Calculated properties

- CaCoGe (space group Pnma), transition: Néel: r2SCAN meta-GGA energy of the disordered local moment (DLM) state above the ordered state 45 meV per spin, retention of local moment size upon spin disordering 101 %, pressure change on spin disordering 0.5 GPa